Simulation summary

Compound & Symmetry & System & Method & SOC-included sub-direct-gap refractive index at 589 nm & Refractive-index anisotropy Δn at 589 nm (when below the direct energy gap, including spin-orbit effects) \\
\hline
orthorhombic LuNbO$_{3}$ & Ima2 & gap: HSE06, wavelength: 589, thickness: 500 & r²SCAN with spin-orbit coupling, by independent particles and with the shift to HSE06's gap, at 589 nm & 2.92 & 1.187 \\
triclinic Mg$_{2}$Zn$_{5}$Al$_{2}$O$_{14}$H$_{14}$Br$_{4}$Cl$_{2}$F$_{4}$ & P-1 & gap: HSE06, wavelength: 589, thickness: 500 & r²SCAN with spin-orbit coupling, by independent particles and with the shift to HSE06's gap, at 589 nm & 1.93 & 0.854 \\